crystal; symmetry; theory; remark; energy of mixing from LaAgPt2Zn2 and LaCuPt2Zn2 in the Cccm structure [meV/atom]
La2CuAgPt4Zn4; P2/m; rev-vdW-DF2; doubtful: it includes the strain energy of another functional's geometry; -0.410